| Crystal | Space group | Case | Functional | Remark | Result |
|---|---|---|---|---|---|
| dried a-SiO2 with strained, exposed Si atoms and 1.4 free OH groups per nm² | - | O atom (in C2H3O2; bonded to C) of reacted acetic acid (split into C2H3O2 (on Si) and H (on O)), areal coverage of 0.69 per square nanometer | HSE06 ΔSCF on r²SCAN+rVV10 geometries | not checked against measurements; one small patch, and a learned potential made the glass; the surface is metastable, as it has a lower form; other products may be lower | core-level O 1s binding-energy shift (relative to O bonded to C in gaseous AcOH) -0.04 eV |
| low-density a-InGaZnO4 model with ρ = 4.75 g·cm⁻³ | - | O atom (of a hydroxyl; neighbours Ga at 1.96 Å (which has 3 O), Ga at 2.17 Å (5 O), In at 2.22 Å (5 O); H at 1.002 Å; 1.0 Å from the defect) at an O vacancy holding two H (charge +2; as one H on metal and a hydroxyl; the missing O was bonded to 1 Ga and 2 Zn; nearest metals Ga at 1.8 Å, Zn at 2.5 Å, Zn at 2.8 Å, In at 3.1 Å and Ga at 3.7 Å) | r²SCAN ΔSCF | a learned potential made the glass; without the cell's charged background, about 0.2 eV higher per unit of positive charge | core-level O 1s binding-energy shift (relative to its element's mean in the defect-free film) 2.10 eV |
| amorphous oxide of In and Zn in the atomic ratio 1:3 | - | O atom (neighbours Zn at 1.93 Å (which has 4 O), Zn at 1.98 Å (4 O), Zn at 2.05 Å (4 O), In at 2.22 Å (6 O); 2.14 Å from the defect) at an O vacancy (charge +2; the missing O was bonded to 3 In and 1 Zn; nearest metals Zn at 1.7 Å, In at 2.6 Å, In at 2.7 Å, In at 2.8 Å and Zn at 3.2 Å) | HSE06 ΔSCF on r²SCAN geometries | not checked against measurements; a learned potential made the glass; includes a lasting rearrangement of the glass; without the cell's charged background, about 0.2 eV higher per unit of positive charge | core-level O 1s binding-energy shift (relative to its element's mean in the defect-free film) 0.07 eV |
| a-Al2O3-coated a-SiO2 | - | O atom (bonded to 1 H at 0.98 Å and 2 Al at 1.80 to 1.81 Å; bonded to the added H; 0.5 Å into the amorphous SiO2 from the interface) at interstitial H (charge +1; 1.5 Å into the amorphous SiO2 from the interface) in a stack | HSE06 ΔSCF | atoms' shifts narrowly missed their lab check; one small model of the interface; includes a wider rearrangement of the stack | core-level O 1s binding-energy shift (relative to the same atom without the defect) 1.88 eV |
| Cl/Si(100)-(2×1) (1 ML, one Cl per dimer atom) | - | O atom (bonded to 2 Si of the surface) of reacted H2O2 (split into H2O (with no bond to the surface) and O (on Si)), areal coverage of 0.85 per square nanometer | HSE06 ΔSCF on r²SCAN+rVV10 geometries | not checked against measurements; other products may be lower | core-level O 1s binding-energy shift (relative to O bonded to H and O in gaseous H2O2) -3.92 eV |
| TiN(111) covered by 2/3 ML O + 1/3 ML OH, both on the N sites that continue the bulk lattice | - | O atom (bonded to 3 Ti of the surface) of adsorbed atomic O, areal coverage of 1.08 per square nanometer | PBEsol ΔSCF on r²SCAN+rVV10 geometries | not checked against measurements; an idealized termination; a bond of the surface opens | core-level O 1s binding-energy shift (relative to O bonded to 2 H in gaseous H2O, after adding the adsorbate-free surface's work function) -5.59 eV |
| Ir(111), with a quarter layer of O in fcc hollows (2×2) | - | O atom (bonded to H and O; donating an H bond to O) of intact adsorbed H2O2, coverage 0.98 per nm² | RPBE ΔSCF on r²SCAN+rVV10 geometries | not checked against measurements; at best metastable, as a reacted form is lower | core-level O 1s binding-energy shift (relative to O bonded to H and O in gaseous H2O2, after adding the adsorbate-free surface's work function) -3.78 eV |
| tetragonal SrTiO3 | - | Al_Ti, charge -1, atom: O with 1 Ti at 1.92 Å, 1 Al at 1.93 Å and 4 Sr at 2.69 to 2.77 Å, 1.9 Å from the defect | r²SCAN ΔSCF | such values missed their lab check | core-level O 1s binding-energy shift (relative to the same site in the perfect crystal) -0.03 eV; core-level O 1s binding-energy shift (relative to the mean over O's sites in the perfect crystal) -0.02 eV; initial-state part of the O 1s shift (relative to the same site in the perfect crystal) -0.26 eV; final-state (screening) part of the O 1s shift (relative to the same site in the perfect crystal) 0.23 eV |
| SiO2 on (001) germanium | - | O atom (bonded to 2 Si at 1.61 to 1.63 Å with an angle of 131°; 1.1 Å into the amorphous SiO2 from the interface) in a stack | HSE06 ΔSCF | atoms' shifts narrowly missed their lab check; one small model of the interface | core-level O 1s binding-energy shift (relative to the mean line inside the amorphous SiO2) -0.53 eV |
| a-HfO2-coated a-In3GaZn2O8 | - | O atom (bonded to 1 Ga at 1.91 Å, 1 Hf at 2.09 Å and 2 In at 2.16 to 2.33 Å; 2.2 Å from the defect's centre; 1.1 Å into the amorphous In3GaZn2O8 from the interface) at an O vacancy (charge +2; 1.6 Å into the amorphous In3GaZn2O8 from the interface) in a stack | PBEsol ΔSCF on HSE06 geometries | atoms' shifts narrowly missed their lab check; one small model of the interface; includes a wider rearrangement of the stack | core-level O 1s binding-energy shift (relative to the mean line inside the amorphous In3GaZn2O8 without the defect) 0.86 eV; initial-state part of the O 1s shift (relative to the mean line inside the amorphous In3GaZn2O8 without the defect) 0.78 eV; final-state (screening) part of the O 1s shift (relative to the mean line inside the amorphous In3GaZn2O8 without the defect) 0.08 eV |
| cubic diamond (C) | - | (As_C–O_C) defect complex, charge +1, atom: O with 2 C at 1.42 Å and 1 As at 1.77 Å, part of the defect | PBEsol ΔSCF on r²SCAN geometries | such values missed their lab check | core-level O 1s binding-energy shift (relative to interstitial O at charge 0) 2.19 eV |
| wurtzite AlN | P6_3mc | (Ga_Al–O_N) defect complex, charge -1, atom: O with 3 Al at 1.76 to 1.83 Å, part of the defect | HSE06 ΔSCF on r²SCAN geometries | such values missed their lab check | core-level O 1s binding-energy shift (relative to O on N's site at charge +1) -3.29 eV |
| glassy In2O3 | - | O atom (neighbours In at 2.10 Å (which has 6 O), In at 2.12 Å (6 O), In at 2.17 Å (6 O), In at 2.21 Å (5 O)), non-defective cell, melt-quench realization 1 | HSE06 ΔSCF on r²SCAN geometries | not checked against measurements; a learned potential made the glass | core-level O 1s binding-energy shift (relative to its element's mean in the defect-free film) 0.52 eV |
| amorphous mixed oxide of indium, gallium and zinc in the atomic proportions 4:2:3 | - | O atom (neighbours In at 2.07 Å (which has 6 O), In at 2.08 Å (5 O), In at 2.19 Å (3 O); 3.32 Å from the defect) at an O vacancy holding one H (charge -1; as H on metal; the missing O was bonded to 3 In; nearest metals In at 1.4 Å, In at 2.1 Å, In at 2.3 Å, Zn at 2.9 Å and Zn at 3.3 Å) | LAK ΔSCF on r²SCAN geometries | not checked against measurements; a learned potential made the glass; it may ionize in a larger cell; metals trap two of the electrons, and in HSE06 such forms are almost never as stable as charge +1; without the cell's charged background, about 0.2 eV higher per unit of positive charge | core-level O 1s binding-energy shift (relative to its element's mean in the defect-free film) -0.89 eV |
| amorphous Al2O3 on amorphous InGa3Zn2O8 | - | O atom (bonded to 1 H at 0.98 Å, 1 Al at 1.84 Å and 1 Ga at 1.88 Å; bonded to the added H; 0.2 Å into the amorphous InGa3Zn2O8 from the interface) at an O vacancy with added 2 H (charge +4; 0.7 Å into the amorphous InGa3Zn2O8 from the interface) in a stack | HSE06 ΔSCF | atoms' shifts narrowly missed their lab check; one small model of the interface; includes a wider rearrangement of the stack; the passivant doesn't stay bonded at the defect | core-level O 1s binding-energy shift (relative to the mean line inside the amorphous InGa3Zn2O8 without the defect) 2.55 eV |
| amorphous mixed oxide of indium, gallium and zinc in the atomic proportions 1:3:2 | - | O atom (of a hydroxyl; neighbours Ga at 1.90 Å (which has 4 O), Zn at 2.00 Å (4 O); H at 0.975 Å; 0.97 Å from the defect) at an O vacancy holding two H (charge +2; as one H on metal and a hydroxyl; the missing O was bonded to 2 Ga and 1 Zn; nearest metals Ga at 1.9 Å, Ga at 2.0 Å, Zn at 2.9 Å, Ga at 3.3 Å and Ga at 3.3 Å) | HSE06 ΔSCF on r²SCAN geometries | a learned potential made the glass; without the cell's charged background, about 0.2 eV higher per unit of positive charge | core-level O 1s binding-energy shift (relative to its element's mean in the defect-free film) 1.92 eV |
| hexagonal La2O3 | P-3m1 | atom: O with 6 La at 2.73 Å | r²SCAN ΔSCF | such values missed their lab check | core-level O 1s binding-energy shift (relative to the mean over O's sites in the perfect crystal) -0.26 eV |
| amorphous Al2O3 on amorphous In3GaZn2O8 | - | O atom (bonded to 3 Al at 1.79 to 1.82 Å; 2.4 Å from the defect's centre; 5.0 Å into the amorphous Al2O3 from the interface) at an O vacancy (charge +2; 4.2 Å into the amorphous Al2O3 from the interface) in a stack | HSE06 ΔSCF | atoms' shifts narrowly missed their lab check; one small model of the interface; includes a wider rearrangement of the stack | core-level O 1s binding-energy shift (relative to the same atom without the defect) 0.86 eV |
| a-HfO2-coated a-Al2O3 | - | O atom (bonded to 4 Hf at 2.11 to 2.59 Å; 4.5 Å from the defect's centre; 3.4 Å into the amorphous HfO2 from the interface) at an O vacancy (charge +1; spin moment 1 μB; 4.1 Å into the amorphous HfO2 from the interface) in a stack | PBEsol ΔSCF on HSE06 geometries | atoms' shifts narrowly missed their lab check; one small model of the interface; the mean of any spin-split line; includes a wider rearrangement of the stack | core-level O 1s binding-energy shift (relative to the mean line inside the amorphous HfO2 without the defect) -0.10 eV |
| Al2O3 (amorphous) on Ga2O3(-201) (β phase) | - | O atom (bonded to 3 Al at 1.78 to 1.99 Å; 1.0 Å into the amorphous Al2O3 from the interface) in a stack | HSE06 ΔSCF | atoms' shifts narrowly missed their lab check; one small model of the interface; the glass has partly ordered; includes this model's interface dipole | core-level O 1s binding-energy shift (relative to the mean line inside the β-Ga2O3) 0.27 eV |
| amorphous In-Ga oxide (In:Ga = 3:1) | - | O atom (neighbours In at 2.05 Å (which has 4 O), In at 2.11 Å (6 O), In at 2.13 Å (4 O); 2.97 Å from the defect) at an O vacancy holding one H (charge -1; as H on metal; the missing O was bonded to 2 In and 1 Ga; nearest metals In at 2.0 Å, In at 2.0 Å, In at 3.4 Å, In at 3.4 Å and In at 3.5 Å) | r²SCAN ΔSCF | not checked against measurements; a learned potential made the glass; metals trap two of the electrons, and in HSE06 such forms are almost never as stable as charge +1; without the cell's charged background, about 0.2 eV higher per unit of positive charge | core-level O 1s binding-energy shift (relative to its element's mean in the defect-free film) -0.68 eV |
| HfZrO4 | Pc | Si on Hf's site, polar orthorhombic phase, Hf and Zr in alternate (001) planes, charge 0, atom: O with 1 Si at 1.62 Å, 1 Hf at 2.28 Å and 1 Zr at 2.30 Å, 1.6 Å from the defect | PBEsol ΔSCF on r²SCAN geometries | such values missed their lab check | core-level O 1s binding-energy shift (relative to the same site in the perfect crystal) 1.10 eV; core-level O 1s binding-energy shift (relative to the mean over O's sites in the perfect crystal) 0.88 eV |
| Al2O3-covered GaN(0001) | - | O atom (bonded to 2 Al at 1.81 to 1.90 Å and 1 Ga at 1.87 Å; 2.7 Å from the defect's centre; 0.8 Å into the amorphous Al2O3 from the interface at the Ga face (0001) of GaN) at an O vacancy (charge 0; 0.8 Å into the amorphous Al2O3 from the interface at the Ga face (0001) of GaN) in a stack | PBEsol ΔSCF on HSE06 geometries | atoms' shifts narrowly missed their lab check; one small model of the interface; the glass has partly ordered | core-level O 1s binding-energy shift (relative to the same atom without the defect) 0.11 eV; initial-state part of the O 1s shift (relative to the same atom without the defect) 0.26 eV; final-state (screening) part of the O 1s shift (relative to the same atom without the defect) -0.15 eV |
| a-Al2O3-coated a-InGaZn4O7 | - | O atom (bonded to 2 Al at 1.73 to 1.78 Å and 1 Zn at 1.91 Å; 2.9 Å from the defect's centre; 0.8 Å into the amorphous Al2O3 from the interface) at an O vacancy with added 2 H (charge +2; 0.1 Å into the amorphous Al2O3 from the interface) in a stack | HSE06 ΔSCF | atoms' shifts narrowly missed their lab check; one small model of the interface; includes a wider rearrangement of the stack; atoms move off their sites; includes this model's interface dipole | core-level O 1s binding-energy shift (relative to the mean line inside the amorphous InGaZn4O7 without the defect) 0.88 eV |